First-principles data

| compound | symmetry | system | theory | result | lab value |
|---|---|---|---|---|---|
| Ba2BiHgO6 | Fm-3m | - | r2SCAN | density 8.23 g/cm³; energy above competing phases 75 meV/atom; cohesive energy 4.03 eV/atom; states at Fermi level 0.21 per eV per atom | - |
| calcite-type TiBO3 | R-3c | - | r2SCAN | density 3.77 g/cm³; energy above competing phases 26 meV/atom; cohesive energy 6.74 eV/atom | - |
| KSrBiTeO6 | Pc | - | r2SCAN | density 6.35 g/cm³; cohesive energy 4.23 eV/atom | - |
| SrTi2O5 | C2 | - | r2SCAN | density 4.67 g/cm³; energy above competing phases 34 meV/atom; cohesive energy 6.54 eV/atom | - |
| AgAsS2 | R-3 | - | r²SCAN+rVV10 | density 4.83 g/cm³; energy above competing phases -15 meV/atom | density = 4.7 g/cm³ (trechmannite) |
| GeSiSe3 | C2/m | - | r²SCAN+rVV10 | density 4.45 g/cm³; energy above competing phases 63 meV/atom; cohesive energy 3.73 eV/atom | - |
| HgBe3F6 | Cm | nonmagnetic calculation | r²SCAN+rVV10 | density 3.34 g/cm³; cohesive energy 4.86 eV/atom | - |
| LuNiAs | F-43m | - | r2SCAN | density 9.70 g/cm³; energy above competing phases 113 meV/atom; cohesive energy 4.97 eV/atom | - |
| Ni2ZnAl | Fm-3m | - | r2SCAN | density 7.48 g/cm³; energy above competing phases 7 meV/atom; cohesive energy 4.04 eV/atom; states at Fermi level 0.50 per eV per atom | - |
| 3R-CuInO2 | - | - | r2SCAN | density 6.39 g/cm³; energy above competing phases 21 meV/atom; cohesive energy 4.32 eV/atom | - |
| Sr3Sc2Si3O12 | Ia-3d | - | r2SCAN | density 4.23 g/cm³; energy above competing phases 4 meV/atom; cohesive energy 6.49 eV/atom | - |
| Ge2Si | Cmcm | - | r2SCAN | density 4.11 g/cm³; energy above competing phases 115 meV/atom; cohesive energy 4.03 eV/atom | - |
| TlPb6BiNiSi6O21 | P-1 | - | r2SCAN | density 6.85 g/cm³; energy above competing phases 21 meV/atom; cohesive energy 5.30 eV/atom | - |
| NiBe7 | Fm-3m | - | r2SCAN | density 3.08 g/cm³; energy above competing phases 81 meV/atom; cohesive energy 4.01 eV/atom; states at Fermi level 0.20 per eV per atom | - |
| Co4SiP3 | Pm | - | r2SCAN | density 6.57 g/cm³; cohesive energy 4.73 eV/atom; states at Fermi level 0.312 per eV per atom | - |
| Ba4Cu3O7 | Cmmm | - | r²SCAN+U | density 6.05 g/cm³; energy above competing phases 13 meV/atom; states at Fermi level 0.04 per eV per atom | - |